DFT results

## Al in #225, Mo on Al's site at the coherent twin boundary on (111)
RPBE on rescaled r2SCAN geometries (VASP) results
remark: not checked against measurements; the reference site may not be converged
segregation energy (on the site nearest the fault plane, negative if bound): -0.039 eV